DFT results

compound; symmetry; system; theory; result
Li2Cu3Be; R-3m; -; isotropic Eliashberg theory in PBEsol; isotropic Migdal–Eliashberg critical temperature 0.0 K
zavaritskite (BiOF); P4/nmm; -; HSE06; enthalpy of formation -1.8 eV atom⁻¹
Sr₂LiGe₃; P6/mmm; -; r²SCAN; "flat-surface absorptance averaged over the solar spectrum 61 %; −ε_1/ε_2 at 250 nm 0.24; reflectance (250 nm) 43 %; daylight transmittance at a film thickness of 10 nm 33 %; ΔR between polarizations at 250 nm 22 points; middle principal plasma frequency normalised by the highest 0.46"
Li₂Ge₂NbB₃O₁₂; I4̄; -; r²SCAN; "D_calc 3.56 g/cm3; E_compound − E_competing phases 63 meV/atom; cohesive energy 5.86 eV atom⁻¹"
KCaICl2; Cmcm; -; r²SCAN+rVV10; E_compound − E_competing phases 46 meV/atom
KLiS; P4/nmm; temperature: 300, doping: 19; r²SCAN's bands with HSE06's correction to the gap (without spin-orbit coupling); computed E_g of the input bands (negative values indicate overlap) 4.15 eV
Pd4SiP; P4/mmm; wavelength: 532, thickness: 10; PBEsol, from the optical spectrum; free-carrier plasma energy 5.52 eV
BiTaO2F4; I-4m2; -; HSE06; "computed minimum vertical gap between the valence and conduction bands 4.61 eV; computed band gap with SOC 3.24 eV"
AlSrLi₂; Fm3̄m; -; isotropic Eliashberg theory in PBEsol; isotropic Migdal–Eliashberg critical temperature 3.2 K
NbTi₂Sb; Ama2; -; r²SCAN; magnetic moment per atom 0.4 μB per atom
YPb₂TlTe₄; P2/m; -; r²SCAN+rVV10; magnetic moment per atom 0.0 μB per atom
PtBaLi; P6̄m2; -; r²SCAN; average volume per atom 26 A^3/atom
Rh₂LuLi; Fm3̄m; wavelength: 633, thickness: 10; PBEsol; "mean absorption cross section per unit volume of a small sphere in water at wavelengths from 700 to 1350 nm 2.9 μm² per μm³; average interband ε_2 from 800 to 2500 nm 45.8"
LaRbSe₃; Pmmn; -; HSE06; computed minimum vertical gap between the valence and conduction bands 2.30 eV
HfK₂As₆O₁₂; R3̄; -; HSE06; computed band gap E_g 4.5 eV
BiNbO4; P-1; -; r²SCAN; "elastic shear modulus 49 GPa; Young's modulus 123 GPa"